DFT results

1. amorphous Si28B24N54C8H10 cell representing SiBCN with 8 at.% H, reaction B-N + NH3 → B-NH2 + H-N of one molecule with one B-N bond, at one 1.45 Å bond picked as typical, with the attacked B bonded to 2 N and 1 C, and the leaving N to 1 B and 2 Si at angles of 104° and 116° to the bond, in the product: r2SCAN+rVV10 (remark: the glass is a bond-switching model; other bonds change too; the attacked bond doesn't fully break) q_Bader(attacked B) 2.08 e, atoms-in-molecules (AIM) net charge of the leaving nitrogen -2.01 e, net atomic charge of the molecule's N from Bader analysis -1.62 e, transferred-H Bader charge 0.45 e